DFT results

With MACE-MPA-0+D3(BJ) (machine-learned potential), we obtain for tetragonal LiLa2AuO2Se2 (P-4m2, #115) (remark: without LO-TO splitting) an ω_max(Γ) of 449 cm⁻¹.
Calculations on orthorhombic NaAgF2 (Pmma, #51) with SevenNet-0 (machine-learned potential) (remark: without LO-TO splitting) yield an ω_max(Γ) of 302 cm⁻¹.
With DFT-PBEsol, we obtain for tetragonal V5OsSi2 (P-4m2, #115) (remark: without LO-TO splitting) an ω_max(Γ) of 392 cm⁻¹.
Calculations on monoclinic C4H8N2OS (P2_1/c, #14) (external pressure of 4 GPa) with HSE06+D3(BJ) (remark: doubtful: the cell may not be fully relaxed; without LO-TO splitting) yield an ω_max(Γ) of 3595 cm⁻¹.
With MACE-MPA-0 (machine-learned potential), we obtain for trigonal Cd4S2SeTe (P3m1, #156) (-3% uniaxial strain parallel to [0001]) (remark: without LO-TO splitting) an ω_max(Γ) of 266 cm⁻¹.
With DFT-PBEsol, we obtain for Sc2Ge2O7 (P43212) (remark: without LO-TO splitting) an ω_max(Γ) of 901 cm⁻¹.
With EAM (force field), we obtain for monoclinic Co2Pt2NiAl (C2/m, #12) (remark: without LO-TO splitting) an ω_max(Γ) of 307 cm⁻¹.
Calculations on monoclinic C7H3F2N (P2_1/m, #11) (external pressure of 2 GPa) with rVV10 (remark: without LO-TO splitting) yield an ω_max(Γ) of 3187 cm⁻¹.
With PET-OMat-S (machine-learned potential), we obtain for trigonal MgZnMo2N4 (P-3m1, #164) (remark: without LO-TO splitting) an ω_max(Γ) of 732 cm⁻¹.
With SevenNet-l3i5 (machine-learned potential), we obtain for tetragonal Ag2CuTiSe4 (I-4, #82) (remark: without LO-TO splitting) an ω_max(Γ) of 290 cm⁻¹.
With DFT-HSE06, we obtain for tetragonal TiNbGa2As2 (P4mm, #99) (remark: without LO-TO splitting) an ω_max(Γ) of 276 cm⁻¹.
Calculations on CaSn2Bi2 (R-3m) with DFT-PBEsol (remark: without LO-TO splitting) yield an ω_max(Γ) of 145 cm⁻¹.
Calculations on hexagonal CoNi3Si2 (P-6m2, #187) with PET-OMat-S (machine-learned potential) (remark: without LO-TO splitting) yield an ω_max(Γ) of 400 cm⁻¹.
With PET-OMat-S (machine-learned potential), we obtain for rhombohedral CuGaSeTe (R3m, #160) (remark: without LO-TO splitting) an ω_max(Γ) of 202 cm⁻¹.
With DFT-HSE06, we obtain for tetragonal MgSc2Rh (P4/mmm, #123) (remark: without LO-TO splitting) an ω_max(Γ) of 251 cm⁻¹.
With r2SCAN+D3(BJ), we obtain for monoclinic C8H18N2O4 (C2/m, #12) (external pressure of 2 GPa) (remark: without LO-TO splitting) an ω_max(Γ) of 3162 cm⁻¹.
Calculations on C4H6O2S2 (P-1) with r2SCAN+D3(BJ) (remark: without LO-TO splitting) yield an ω_max(Γ) of 3153 cm⁻¹.
With PET-OMat-S (machine-learned potential), we obtain for ScCuAl4Ge2 (R-3m) (remark: without LO-TO splitting) an ω_max(Γ) of 300 cm⁻¹.
Calculations on tetragonal BaMgCo5P2 (P4/mmm, #123) with MACE-MPA-0 (machine-learned potential) (remark: without LO-TO splitting) yield an ω_max(Γ) of 333 cm⁻¹.
With SevenNet-0 (machine-learned potential), we obtain for V3RhGaTe8 (R3m) (remark: without LO-TO splitting) an ω_max(Γ) of 230 cm⁻¹.
Calculations on Na3CrI6 (P-31c) with DFT-PBEsol (remark: without LO-TO splitting) yield an ω_max(Γ) of 229 cm⁻¹.
With DFT-r2SCAN, we obtain for HfPd2In (P4/mmm) (-0.75% uniaxial strain along [100]) (remark: without LO-TO splitting) an ω_max(Γ) of 163 cm⁻¹.
With SevenNet-0 (machine-learned potential), we obtain for rhombohedral NaUF6 (R-3, #148) (remark: without LO-TO splitting) an ω_max(Γ) of 571 cm⁻¹.
With PET-OMat-S (machine-learned potential), we obtain for orthorhombic TaVPd4Ni2 (C222, #21) (remark: without LO-TO splitting) an ω_max(Γ) of 230 cm⁻¹.
With DFT-PBEsol, we obtain for trigonal Na2PtC6N6 (P-31m, #162) (remark: without LO-TO splitting) an ω_max(Γ) of 2265 cm⁻¹.
Calculations on triclinic C20H10N2 (P-1, #2) (external pressure of 6 GPa) with PET-OMAD-S+D3(BJ) (machine-learned potential) (remark: without LO-TO splitting) yield an ω_max(Γ) of 3166 cm⁻¹.
With DFT-PBEsol, we obtain for monoclinic BaCaCu4O6 (P2_1/m, #11) (remark: without LO-TO splitting) an ω_max(Γ) of 679 cm⁻¹.
With PET-MAD-S 1.6 (machine-learned potential), we obtain for tetragonal La2Mg5Si3 (P4mm, #99) (remark: without LO-TO splitting) an ω_max(Γ) of 379 cm⁻¹.
With PET-OMat-S (machine-learned potential), we obtain for PbCdTeSe (P4/mmm) (remark: without LO-TO splitting) an ω_max(Γ) of 109 cm⁻¹.
Calculations on cubic TaW2Al (Fm-3m, #225) with BEEF-vdW (remark: without LO-TO splitting) yield an ω_max(Γ) of 303 cm⁻¹.
With PET-OMat-S (machine-learned potential), we obtain for tetragonal Pb2CdSnS4 (P4mm, #99) (remark: without LO-TO splitting) an ω_max(Γ) of 257 cm⁻¹.
Calculations on tetragonal MnAg3 (I4/mmm, #139) with MACE-MPA-0 (machine-learned potential) (remark: not the ground state; without LO-TO splitting) yield an ω_max(Γ) of 168 cm⁻¹.